DFT results

When unstrained MnSe (Fm-3m) is measured, the refractive index is 3.12 (at 589 nm). When MnSe [P-3m1] (-1% biaxial strain in the (0001) plane) is calculated with HSE06, the strong-absorption edge at α = 10 × 10⁴ cm⁻¹ is 3.176 eV, the spectral reflectance at 589 nm is 19.97 %, the n(589 nm) is 2.616, the k (589 nm) is 0.000, the n(193 nm) is 2.266 and the k (193 nm) is 1.345.
We ran HSE06 on Cd₂SSe₃Zn₂ [P-42₁m, tetragonal] and found that its strong-absorption edge at α = 10 × 10⁴ cm⁻¹ is 3.535 eV, its spectral reflectance at 589 nm is 19.88 %, its n(589 nm) is 2.609, its k (589 nm) is 0.038, its n(193 nm) is 2.814 and its k (193 nm) is 1.825.
Experimentally, Ge2O7Sc2 (C2/m) at ambient pressure has a refractive index of 1.847. When thortveitite-type Ge₂O₇Sc₂ (at p = 9 GPa) is calculated with r2SCAN50, the strong-absorption edge at α = 10 × 10⁴ cm⁻¹ is 10.33 eV, the spectral reflectance at 589 nm is 6.230 %, the n(589 nm) is 1.665, the k (589 nm) is 0.000, the n(193 nm) is 1.773 and the k (193 nm) is 0.000.
In the lab, unstrained AsGa (F-43m) shows a refractive index of 3.5 (near infrared). We ran HSE06 on WZ AsGa ([0001], [1-100] shear strain component = +5.4%) and found that its strong-absorption edge at α = 10 × 10⁴ cm⁻¹ is 2.768 eV, its spectral reflectance at 589 nm is 30.39 %, its n(589 nm) is 3.450, its k (589 nm) is 0.150, its n(193 nm) is 1.911 and its k (193 nm) is 2.896.